First-principles data

According to DFT-LDA, AgIn2AsS2 (space group I-4m2, tetragonal) has a bulk modulus B of 68 GPa.
According to DFT (PBEsol), Mg7In (space group Fm-3m, cubic) has a bulk modulus B of 39 GPa.
According to PET-OMAD-S (machine-learned potential), TaW (space group P4/nmm, tetragonal) has a bulk modulus B of 227 GPa.
At the DFT (PBEsol) level, Gd3YO4F4 (space group Cm, monoclinic) shows a bulk modulus B of 139 GPa.
According to DFT (PBEsol), Al3AsSb2 (space group Imm2) has a bulk modulus B of 59 GPa.
At the Stillinger-Weber (force field) level, CdZn5S4Te2 (space group P3m1) shows a bulk modulus B of 96 GPa.
According to rVV10, Sn2PtTe6 (space group P-3m1) has a bulk modulus B of 48 GPa.
According to PET-OMAD-S (machine-learned potential), AgRhS2 (space group P-3m1) has a bulk modulus B of 105 GPa.